one Ga atom on free-standing monolayer 1T-ZrS2 with two S vacancies, one in each face and as close as they can be | rev-vdW-DF2 on r²SCAN+rVV10 geometries (remark: not checked against measurements; may not be converged; the empty opening is metastable; assumes that the spin changes freely) | barrier to pass through the sheet from where it lands 0.67 eV
one strontium atom on an unsupported 1H-phase MoSe2 monolayer with one selenium vacancy on the upper side | HSE06+rVV10 on r²SCAN+rVV10 geometries (remark: not checked against measurements; assumes that the spin changes freely) | barrier to pass through the sheet from where it lands (from above) 6.30 eV | barrier to pass through the sheet from where it lands (from below) 4.70 eV
one Ca atom on free-standing monolayer 1H-MoTe2 with two Te vacancies, one in each face and as close as they can be | HSE06+rVV10 on r²SCAN+rVV10 geometries (remark: not checked against measurements; assumes that the spin changes freely; leaving the opening costs more) | barrier to pass through the sheet from where it lands 0.79 eV
one Ca atom on free-standing monolayer 1T-PtS2 with one S vacancy in the upper face | r²SCAN+rVV10 (remark: not checked against measurements; assumes that the spin changes freely) | barrier to pass through the sheet from where it lands (from above) 2.52 eV | barrier to pass through the sheet from where it lands (from below) 2.65 eV
one F atom on freestanding graphene with an SW defect | r²SCAN+rVV10 (remark: r2SCAN+rVV10 missed the one such barrier measured; bonds of the sheet break open; the atom probably desorbs more easily than it passes) | barrier to pass through the sheet from where it lands 5.61 eV
one Br atom on free-standing monolayer 1H-WS2 with two S vacancies, one in each face and as close as they can be | r²SCAN+rVV10 (remark: r2SCAN+rVV10 missed the one such barrier measured; bonds of the sheet break open; new bonds form within the sheet; an electronic state is unsure; the atom probably desorbs more easily than it passes) | barrier to pass through the sheet from where it lands 4.74 eV
isolated F atom on unsupported monolayer WSe2 (1H phase) with one upper-surface Se vacancy | rev-vdW-DF2 on r²SCAN+rVV10 geometries (remark: r2SCAN+rVV10 missed the one such barrier measured; bonds of the sheet break open; the atom probably desorbs more easily than it passes; partly strain, at r2SCAN+rVV10's lattice constant) | barrier to pass through the sheet from where it lands (from above) 4.74 eV | barrier to pass through the sheet from where it lands (from below) 2.47 eV
one Hf atom on a substrate-free GaSe single layer with an isolated Se vacancy in the uppermost Se plane | rev-vdW-DF2 on r²SCAN+rVV10 geometries (remark: not checked against measurements; a trap on the path costs more to leave; from below, a trap on the path costs more to leave; the highest hop lies on one face, not in the crossing; assumes that the spin changes freely; leaving the opening costs more) | barrier to pass through the sheet from where it lands (from above) 2.15 eV | barrier to pass through the sheet from where it lands (from below) 0.13 eV
one Pt atom on free-standing pristine monolayer WSe2 in the 1H phase, under 2% biaxial tension | HSE06+rVV10 on r²SCAN+rVV10 geometries (remark: not checked against measurements; the top is a crossing of two electronic states) | barrier to pass through the sheet from where it lands 1.82 eV
one Nb atom on free-standing monolayer GaSe with one Se vacancy in the upper face | r²SCAN+rVV10 (remark: not checked against measurements; a trap on the path costs more to leave; from below, a trap on the path costs more to leave; assumes that the spin changes freely; leaving the opening costs more; this method shows no barrier at that structure) | barrier to pass through the sheet from where it lands (from below) -0.04 eV
Y adatom on freestanding 1H-MoS2 (monolayer) with one Mo atom substituted by Re | HSE06+rVV10 on r²SCAN+rVV10 geometries (remark: not checked against measurements; a trap on the path costs more to leave) | barrier to pass through the sheet from where it lands 3.04 eV
one H atom on free-standing monolayer 1H-WS2 with two S vacancies, one in each face and as close as they can be | rev-vdW-DF2 on r²SCAN+rVV10 geometries (remark: r2SCAN+rVV10 missed the one such barrier measured; only between two bound sites, not for getting free; leaving the opening costs more; partly strain, at r2SCAN+rVV10's lattice constant) | barrier to pass through the sheet from where it lands 0.56 eV
Pt adatom on freestanding 1H-MoS2 (monolayer, ε = 4% biaxial tension) with one S vacancy on each side, nearest to each other | r²SCAN+rVV10 (remark: not checked against measurements; may not be converged; leaving the opening costs more) | barrier to pass through the sheet from where it lands 0.34 eV
Sc single atom on free-standing 1L h-BN with a 5-7-7-5 Stone-Wales defect | RPBE on r²SCAN+rVV10 geometries (remark: not checked against measurements; a trap on the path costs more to leave; from below, a trap on the path costs more to leave; the highest hop lies on one face, not in the crossing) | barrier to pass through the sheet from where it lands (from above) 3.09 eV | barrier to pass through the sheet from where it lands (from below) 0.39 eV
one Si atom on free-standing h-BN monolayer with a V2 divacancy | HSE06-D3(BJ) on r²SCAN+rVV10 geometries (remark: r2SCAN+rVV10 missed the one such barrier measured; a trap on the path costs more to leave; only between two bound sites, not for getting free; leaving the opening costs more; partly strain, at r2SCAN+rVV10's lattice constant) | barrier to pass through the sheet from where it lands 0.33 eV
one Ca atom on suspended single-layer 1H-WSe2 with a vacancy cluster of one W plus its six nearest-neighbour Se atoms | rev-vdW-DF2 on r²SCAN+rVV10 geometries (remark: not checked against measurements; the empty opening is metastable; leaving the opening costs more) | barrier to pass through the sheet from where it lands 0.01 eV
one Sc atom on free-standing monolayer 1H-WSe2 with two neighbouring empty Se columns | RPBE on r²SCAN+rVV10 geometries (remark: not checked against measurements; leaving the opening costs more) | barrier to pass through the sheet from where it lands 1.27 eV | barrier to pass through the sheet from its deepest site 1.28 eV
one Sr adatom on free-standing monolayer 1H-MoS2 with a 21.8° pentagon/heptagon tilt grain boundary (Mo-Mo bonded) | HSE06+rVV10 on r²SCAN+rVV10 geometries (remark: not checked against measurements; assumes that the spin changes freely) | barrier to pass through the sheet from where it lands 6.91 eV
one Sc atom on free-standing monolayer 1H-MoTe2 with O in place of one Te of the upper face | r²SCAN+rVV10 (remark: not checked against measurements; a trap on the path costs more to leave; from below, a trap on the path costs more to leave; the highest hop lies on one face, not in the crossing) | barrier to pass through the sheet from where it lands (from above) 2.13 eV | barrier to pass through the sheet from where it lands (from below) 0.41 eV
one Mg atom on suspended single-layer 1H-MoTe2 with one O substituting for Te on the upper side | rev-vdW-DF2 on r²SCAN+rVV10 geometries (remark: not checked against measurements) | barrier to pass through the sheet from where it lands (from above) 3.05 eV | barrier to pass through the sheet from where it lands (from below) 2.18 eV
single Si atom on free-standing monolayer 1H-WS2 with two S vacancies, one per face, as close together as possible | r²SCAN+rVV10 (remark: r2SCAN+rVV10 missed the one such barrier measured; bonds of the sheet break open) | barrier to pass through the sheet from where it lands 2.94 eV | energy relative to the free atom (at the transition state for passing through) -0.88 eV | energy relative to an adatom on the pristine sheet (at the transition state for passing through) 0.45 eV
one Cl atom on free-standing monolayer 1H-WS2 with two S vacancies, one in each face and as close as they can be | RPBE-D3(0) on r²SCAN+rVV10 geometries (remark: r2SCAN+rVV10 missed the one such barrier measured; bonds of the sheet break open; the atom probably desorbs more easily than it passes; partly strain, at r2SCAN+rVV10's lattice constant) | barrier to pass through the sheet from where it lands 3.96 eV
single Ga atom on freestanding 1T-PtSe2 monolayer with two Se vacancies at nearest sites on opposite faces | r²SCAN+rVV10 (remark: not checked against measurements; leaving the opening costs more) | barrier to pass through the sheet from where it lands 1.01 eV
one Br atom on free-standing pristine monolayer 1H-MoS2 | rev-vdW-DF2 on r²SCAN+rVV10 geometries (remark: r2SCAN+rVV10 missed the one such barrier measured; bonds of the sheet break open; new bonds form within the sheet; the top may be in a higher spin state; the atom probably desorbs more easily than it passes; partly strain, at r2SCAN+rVV10's lattice constant) | barrier to pass through the sheet from where it lands 8.28 eV